Computed values

When the gas-phase electron-impact dissociative ionization e + SnFI → SnF⁺ + I + 2e is calculated with B2GP-PLYP-D3(BJ)//ωB97X-D3(BJ) (remark: not checked against measurements), the minimum energy thermochemically required for the reaction at 0 K is 10.07 eV.
We ran HSE06 ΔSCF on r2SCAN+rVV10 geometries on a C atom (in C3H5O2; bonded to 2 H and 2 C) of reacted EtCOOH (split into C3H5O2 (on Al) and H (on O)) on clean α-Al₂O₃(0001) surface (coverage 0.73 per nm²) (remark: not checked against measurements; other products may be lower) and found that its core-level C 1s binding-energy shift (relative to C bonded to 2 H and 2 C in gaseous EtCOOH) is -0.84 eV.
When gaseous CoCl2(CO) is calculated with r2SCAN-D4//PBE0-D3(BJ) (remark: a ground state's spin is unsure), the BS-doublet energy relative to the quartet state is -2.8 kJ mol⁻¹.
We ran rev-vdW-DF2 on the reaction MoI* → Mo* + I* on Si-terminated hexagonal MoSi2(10-11) (remark: this method puts whole depositions too far uphill; the surface itself rearranges) and found that its ΔE of reaction with adsorbates at infinite separation is 0.63 eV.
We ran r2SCAN on an O atom (bonded to 1 In, 1 Ga and 2 Zn; to 1 In, 1 Ga and 1 Zn without the defect; 3.92 Å from the defect) at interstitial H (charge +1; as a hydroxyl; nearest metals Zn at 2.2 Å, In at 2.6 Å, Ga at 2.7 Å, In at 2.8 Å and Ga at 2.9 Å) in amorphous InGaZnO4 (remark: such values missed their lab check; a learned potential made the glass) and found that its ¹⁷O C_Q is 2.88 MHz and its electric field gradient asymmetry parameter is 0.79.
We ran one-shot HSE06 on r2SCAN+rVV10 orbitals and geometries on a free-standing (112) film of 6 cation layers cut from anatase (I41/amd) TiO2 (with 1 × (3 O replaced by 2 N) on each face per 29 Å² cell) (remark: not checked against measurements; one-shot gaps come out too wide in this compound; the k-mesh can miss a band edge) and found that its electron affinity E_vac − EC (bulk EC, avg. of both faces) is 3.73 eV.
We ran r2SCAN on aluminum-site hafnium in monoclinic ordered Ga₀.₁₂₅Al₀.₈₇₅N in Cm (an ordered alloy, on the 4b site with 4 N neighbours at a mean 1.89 Å) and found that its unpaired electron count at charge +1 is 0.0 and its unpaired electron count at charge 0 is 1.
When the gas-phase reaction CrO2Et2 → CrO2HEt + C2H4 is calculated with r2SCAN-D4//ωB97M-V (remark: not checked against measurements), the ΔH^‡(298 K), single step is 146.1 kJ mol⁻¹.
When the reaction Sn* + 4 F* + 2 pyridine(g) → Sn vacancy + SnF4(py)2(g) (py = pyridine) at a top Sn atom (originally bonded to 6 F) on SnF₄(001) slab (1.65 nm² cell) is calculated with RPBE//r2SCAN+rVV10 (remark: not checked against measurements), the overall energy of reaction per atom etched is -0.12 eV.
We ran HSE06 on r2SCAN+rVV10 geometries on Pca21-phase ZrO₂ with tin on 6.25% of its cation sites and charge-uncompensated vacancies on 3.12% of its O sites (stress-free, one quasi-random Zr30Sn2O62 cell, uniform polarization reversal with the polar and spacer layers swapping roles) and found that its calculated Eg (at the transition state) is 3.42 eV.
When CH₃C* on Mo(110) (1.12 nm² cell) is calculated with rev-vdW-DF2, the work function at an adsorbate density of 8.9 nm⁻² is 3.95 eV, the average net Bader charge on each adsorbate at 8.9 nm^-2 is -0.82 e, the work function at an adsorbate density of 9.8 nm⁻² is 3.80 eV, the average net Bader charge on each adsorbate at 9.8 nm^-2 is -0.80 e, the work function at an adsorbate density of 10.7 nm⁻² is 3.80 eV and the average net Bader charge on each adsorbate at 10.7 nm^-2 is -0.78 e.
When the reaction Ru(tmm)(CO)3 → Ru(tmm)(CO)2* + CO (Ru(tmm)(CO)3 = tricarbonyl(trimethylenemethane)ruthenium) at a full inhibitor layer of hexafluoroacetylacetone (enol) (bound by Hhfac + NH2* → C5HO2F6* + NH3; 1.7 per nm²), less one molecule per cell, on amorphous Si3N4 with 4.3 NH2 and 4.3 NH per nm² (1.16 nm² cell, gas at 10 Pa) is calculated with transition-state theory on r2SCAN+rVV10 (remark: not checked against measurements; an unconfirmed saddle; its edge-sharing tetrahedra may be unusually reactive; one patch of a glass that a learned potential made; the slab has a lower form; with estimated vibrations), the Arrhenius parameter Ea for the rate constant from the adsorbed state at 250 °C is 1.84 eV, the log₁₀ of the Arrhenius prefactor for the surface reaction starting from the adsorbed state, in s⁻¹, at 250 °C is 13.5, the log k (base 10, k in s⁻¹) for the surface reaction from the adsorbed state at 250 °C is -4.3, the log10 of the reverse rate constant in s⁻¹ at 250 °C is 6.6 and the log10 of the probability of reaction per gas-surface collision at 250 °C is -15.4.